Computed values

A neutral Ir vacancy defect (v_Ir) (next to 8 Ir and 4 Pt) in tetragonal FeIr6Pt [P4/mmm, tetragonal] (32-atom simulation cell) was studied in DFT (r2SCAN), where its average outward relaxation of the first-neighbor shell around the defect equals -0.034 Å and its maximum change in position of a host atom equals 0.044 Å.
A neutral N vacancy (site 1 of 8) in ScInAl6N8 [P3m1] (64-atom cell) was studied in DFT (r2SCAN), where its average outward relaxation of the first-neighbor shell around the defect equals 0.004 Å and its maximum change in position of a host atom equals 0.045 Å.